First-principles data

With DFT-HSE06, we obtain for KAgReBr3Cl3 [#1] (remark: doubtful) a calculated band gap of 2.45 eV.